Computed values

A Ga atom (bonded to 5 O; to 4 O without the defect; 3.10 Å from the defect) at interstitial H (charge -1; as a hydroxyl; nearest metals Ga at 2.3 Å, Ga at 2.6 Å, In at 2.9 Å, Ga at 2.9 Å and Zn at 3.0 Å) in amorphous InGaZnO4 generated with a cooling rate of 270 K/ps was studied in DFT-r2SCAN (remark: such values missed their lab check; a learned potential made the glass; metals trap two of the electrons, and in HSE06 such forms are almost never as stable as charge +1; includes a lasting rearrangement of the glass), where its quadrupole coupling C_Q of ⁷¹Ga equals -26.6 MHz and its field-gradient asymmetry η equals 0.37.